Calculations on Be1 K2 Si4 in No. 216 with r²SCAN yield a volume of 22.7 Å³/atom.

Calculations on Ta3Ru in Fm-3m with r2SCAN, with independent particles yield a film extinction coefficient at 193 nm of 2.86, a thin-film refractive index (n) at λ = 193 nm of 1.62 and a thickness needed to block 193 nm light to OD 3 of 37 nm.